With r2SCANh, we obtain for CTGS (Ca₃Ga₃TaSi₂O₁₄) a formation energy of -2.93 eV/atom.

With r²SCAN, we obtain for Ti₃Au in Cmcm, #63 a formation energy of -0.29 eV/atom.

With r²SCAN, we obtain for Li₃MnO₃ in P4₂/mnm, #136 a formation energy of -2.09 eV/atom.

With r²SCAN, we obtain for Er₃RuC₄ in Immm, #71 a formation energy of -0.48 eV/atom.